We ran r²SCAN on TlW6O18 (P6mm, No. 183) (remark: doubtful) and found that its average DOS within approximately ±0.4 eV of the Fermi level is 0.079 states/eV per atom. We ran LDA on W substituting for Mo (next to 5 Ge and 4 Si) in MoGeSi (Pmn21, No. 31) (doped with 25% tungsten) and found that its average DOS within approximately ±0.4 eV of the Fermi level is 0.124 states/eV per atom. We ran GGA-PBE on ScCdSn (P-62m, No. 189) and found that its average DOS within approximately ±0.4 eV of the Fermi level is 0.765 states/eV per atom. We ran GFN1-xTB (tight binding) on an atomically thin sheet of titanium(IV) selenide and found that its average DOS within approximately ±0.4 eV of the Fermi level is 0.923 states/eV per atom. We ran GGA-PBE on the neutral Be vacancy in BeGeCTe (I212121, No. 24) (+3% biaxial strain in the (010) plane of the ordered structure, 32-atom supercell) (remark: doubtful: the average over energy may be far from the value at the Fermi level itself, and can even change the other way) and found that its average DOS within approximately ±0.4 eV of the Fermi level is 0.236 states/eV per atom. We ran GGA-PBEsol on the neutral S vacancy (next to 3 W) in NbWS2Se2 (P3m1, No. 156) (24-atom simulation cell) and found that its average DOS within approximately ±0.4 eV of the Fermi level is 0.437 states/eV per atom. We ran GGA-PBEsol on TiNb2TaSi4 (Pmm2) and found that its average DOS within approximately ±0.4 eV of the Fermi level is 0.500 states/eV per atom. We ran GGA-PBE on a neutral Zr vacancy in ZrAs (Fm-3m) (32-atom cell) and found that its average DOS within approximately ±0.4 eV of the Fermi level is 0.469 states/eV per atom. We ran r²SCAN on a neutral Pt vacancy in Pt2Al3 (P-3m1) (45-atom cell) and found that its average DOS within approximately ±0.4 eV of the Fermi level is 0.194 states/eV per atom. When the neutral Mg vacancy (site 6 of 7) in LiMg14Sn (Amm2, No. 38) (32-atom simulation cell) is calculated with PW91, the average DOS within approximately ±0.4 eV of the Fermi level is 0.397 states/eV per atom. When the neutral Pt self-interstitial in PtTe (R-3m, No. 166) (28-atom simulation cell) is calculated with GGA-PBEsol, the average DOS within approximately ±0.4 eV of the Fermi level is 0.463 states/eV per atom. We ran GGA-PBEsol on Si substituting for Ga in Nb3Ga2 (P4/mbm) (25% Si) and found that its average DOS within approximately ±0.4 eV of the Fermi level is 0.395 states/eV per atom.